DFT results

Crystal	Symmetry	Case	Theory	Remark	Surface energy σ [J/m²]
Mo3InS3	P63/m, no. 176	(0001) surface, 11.1 Å film	DFT-LDA	doubtful: it includes the strain energy of another functional's geometry	1.16
Y5ScN6	C2/m	(010) surface, 15.3 Å film	PET-OMat-S+D3(BJ) (machine-learned potential)	-	2.51
YIr2GaSi	P4/nmm, no. 129	(100) surface, 10.2 Å film	GGA-PBEsol	-	1.86
Cr8N	P42/mnm, no. 136	(100) surface, 4.1 Å film	HSE06 hybrid DFT	doubtful: it includes the strain energy of another functional's geometry	3.46